DFT results

When aqueous-phase Si–Cl bond breaking induced by the OH⁻ ion in Si(SiH₃)₃–Cl (model cluster for halogen-etched silicon) (microsolvated by 3 additional H2O, c(etchant) = 1 mol/L, direct path without an adduct) is calculated with DLPNO-CCSD(T)/CBS//B3LYP-D4 plus ωB97M-V/SMD solvation (remark: this method missed its lab check; the change with temperature is unreliable; rough, as its top isn't a saddle), the log10 of the Eyring rate per bond in s⁻¹ (80 °C, 1 mol/L of etchant) is 4.1.